We ran SOGGA on Sr2SbBr (P4/mmm, tetragonal) and found that its bulk modulus B is 31 GPa.
We ran DFT (PBEsol) on AlGaCu2OSe3 (P1, triclinic) and found that its bulk modulus B is 74 GPa.
When Y2PdZnAl4 (Amm2) is calculated with PET-OMat-S (machine-learned potential), the bulk modulus B is 84 GPa.
We ran DFT (PBEsol) on BiCs4Sb3N4 (Cm, monoclinic) and found that its bulk modulus B is 11 GPa.
We ran r2SCAN meta-GGA on ZnLiNaSeS (Cm, monoclinic) and found that its bulk modulus B is 40 GPa.
When Pt2RbCsFr2H4 (Amm2, orthorhombic) is calculated with DFT (PBEsol), the bulk modulus B is 16 GPa.
When MgCdHgS3 (P-4m2) is calculated with DFT (PBEsol), the bulk modulus B is 59 GPa.
When Pt2AgS3 (P-3m1) is calculated with DFT (PBEsol), the bulk modulus B is 76 GPa.
When InAlB2N4 (Pm) is calculated with DFT (PBEsol), the bulk modulus B is 237 GPa.
When TaNbN2 (Pmc21) is calculated with PET-OMAD-S (machine-learned potential), the bulk modulus B is 232 GPa.
When Sc2Te2O6ClF (Pm, monoclinic) is calculated with DFT (PBEsol), the bulk modulus B is 40 GPa.
We ran DFT (PBEsol) on MgScSe2 (R-3m) and found that its bulk modulus B is 74 GPa.
When Sn3ZrS6Se2 (C2/m, monoclinic) is calculated with DFT (PBEsol), the bulk modulus B is 38 GPa.
When PbMg2S3 (P-3m1, trigonal) is calculated with PET-OMat-S (machine-learned potential), the bulk modulus B is 65 GPa.
When MoNbTi6C4 (R3m, rhombohedral) is calculated with DFT (PBEsol), the bulk modulus B is 170 GPa.
When BaAgBiS3 (P21/m) is calculated with DFT (PBEsol), the bulk modulus B is 48 GPa.